First-principles data

HSE06 + Boltzmann transport with a constant mean free path predicts that CaNi2Si2 (I4/mmm) (r2SCAN structure) (remark: the same calculation in r2SCAN missed its lab check) has an ordinary RH (B ∥ a, B → 0, 295 K) of 0.148 ×10⁻¹⁰ m³/C, an ordinary Hall resistivity per unit field ρH/B at 295 K for weak B along c (negative for electron-like conduction) of 1.05 ×10⁻¹⁰ m³/C and an orientation-averaged normal Hall coefficient at 295 K (low field, negative for n-type conduction) of 0.449 ×10⁻¹⁰ m³/C.